Simulation summary

[r2SCAN] Cu2ZnHfS4 (I-42m, tetragonal) (remark: signs depend on the cell's orientation): piezoelectric strain constant d14 = 2.9 pC/N, piezoelectric strain constant d36 = 3.8 pC/N
[r2SCAN] Cu2GaAlS4 (I-42m) (remark: signs depend on the cell's orientation): piezoelectric strain constant d14 = -1.7 pC/N, piezoelectric strain constant d36 = -1.0 pC/N
[r2SCAN] Cu2SiSe3 (Cc) (remark: signs depend on the cell's orientation): piezoelectric strain constant d11 = 0.7 pC/N, piezoelectric strain constant d12 = 0.0 pC/N, piezoelectric strain constant d13 = -0.7 pC/N, piezoelectric strain constant d15 = -0.8 pC/N, piezoelectric strain constant d24 = 0.6 pC/N, piezoelectric strain constant d26 = 0.0 pC/N
[r2SCAN] ZrTiO4 (P1) (remark: signs depend on the cell's orientation): piezoelectric strain constant d21 = -1.2 pC/N, piezoelectric strain constant d22 = -1.3 pC/N, piezoelectric strain constant d23 = 0.7 pC/N, piezoelectric strain constant d24 = -3.9 pC/N, piezoelectric strain constant d25 = -0.4 pC/N, piezoelectric strain constant d26 = -0.3 pC/N
[r2SCAN] Cu2In2SiS6 (Cc, monoclinic) (remark: signs depend on the cell's orientation): piezoelectric strain constant d31 = 1.8 pC/N, piezoelectric strain constant d32 = 3.1 pC/N, piezoelectric strain constant d33 = -6.4 pC/N, piezoelectric strain constant d35 = -0.6 pC/N
[r2SCAN] ordered CaTiGe0.25Si0.75O5 (P1, triclinic) (remark: signs depend on the cell's orientation): piezoelectric strain constant d11 = -0.1 pC/N, piezoelectric strain constant d12 = 4.5 pC/N, piezoelectric strain constant d13 = -0.2 pC/N, piezoelectric strain constant d14 = 1.6 pC/N, piezoelectric strain constant d15 = -1.2 pC/N, piezoelectric strain constant d16 = -6.6 pC/N
[r2SCAN+rVV10 and r2SCAN] Ca2ZnSb2 (Cmc21, orthorhombic) (remark: signs depend on the cell's orientation): piezoelectric strain constant d15 = -0.9 pC/N, piezoelectric strain constant d24 = -10.5 pC/N, piezoelectric strain constant d31 = -12.1 pC/N, piezoelectric strain constant d32 = -24.9 pC/N, piezoelectric strain constant d33 = 65.7 pC/N
[r2SCAN+U and HSE06] Zn3MnO4 (Pmn21, orthorhombic) (remark: signs depend on the cell's orientation): piezoelectric strain constant d15 = 14.4 pC/N, piezoelectric strain constant d24 = 14.5 pC/N, piezoelectric strain constant d31 = 6.9 pC/N, piezoelectric strain constant d32 = 7.1 pC/N, piezoelectric strain constant d33 = -14.1 pC/N
[r2SCAN] AgMgAsO4 (I-4, tetragonal) (remark: signs depend on the cell's orientation): piezoelectric strain constant d14 = -10.4 pC/N, piezoelectric strain constant d15 = -2.3 pC/N, piezoelectric strain constant d31 = 0.4 pC/N, piezoelectric strain constant d36 = -15.8 pC/N
[r2SCAN] Ba2RuO5 (I4mm, tetragonal) (remark: signs depend on the cell's orientation): piezoelectric strain constant d15 = -12.6 pC/N, piezoelectric strain constant d31 = 0.3 pC/N, piezoelectric strain constant d33 = -15.4 pC/N
[r2SCAN] GaAl2N3 (Cm, monoclinic) (remark: signs depend on the cell's orientation): piezoelectric strain constant d11 = 1.7 pC/N, piezoelectric strain constant d12 = -1.5 pC/N, piezoelectric strain constant d13 = 0.1 pC/N, piezoelectric strain constant d15 = -4.8 pC/N, piezoelectric strain constant d24 = 1.6 pC/N, piezoelectric strain constant d26 = -2.4 pC/N
[r2SCAN] LiNbO2 (R3m, rhombohedral) (remark: signs depend on the cell's orientation): piezoelectric strain constant d15 = -32.8 pC/N, piezoelectric strain constant d22 = -2.7 pC/N, piezoelectric strain constant d31 = -0.5 pC/N, piezoelectric strain constant d33 = 0.2 pC/N
[r2SCAN] ordered Cd0.2Zn0.8Se0.8S0.2 (Imm2, orthorhombic) (remark: signs depend on the cell's orientation): piezoelectric strain constant d15 = -2.0 pC/N, piezoelectric strain constant d24 = 2.3 pC/N, piezoelectric strain constant d31 = -0.8 pC/N, piezoelectric strain constant d32 = 1.0 pC/N, piezoelectric strain constant d33 = -0.2 pC/N
[r2SCAN+rVV10 and r2SCAN] Ag2ZnSnTeS3 (Cm) (remark: signs depend on the cell's orientation): piezoelectric strain constant d31 = 3.7 pC/N, piezoelectric strain constant d32 = -2.1 pC/N, piezoelectric strain constant d33 = -2.4 pC/N, piezoelectric strain constant d35 = 1.2 pC/N
[r2SCAN] Sr3Ga3Ge2NbO14 (P321, trigonal) (remark: signs depend on the cell's orientation): piezoelectric strain constant d11 = -4.5 pC/N, piezoelectric strain constant d14 = -0.9 pC/N
[r2SCAN+rVV10 and r2SCAN] ZnGaAlTeSe3 (P1, triclinic) (remark: signs depend on the cell's orientation): piezoelectric strain constant d21 = -0.1 pC/N, piezoelectric strain constant d22 = -0.4 pC/N, piezoelectric strain constant d23 = 0.5 pC/N, piezoelectric strain constant d24 = 0.1 pC/N, piezoelectric strain constant d25 = 2.0 pC/N, piezoelectric strain constant d26 = -0.4 pC/N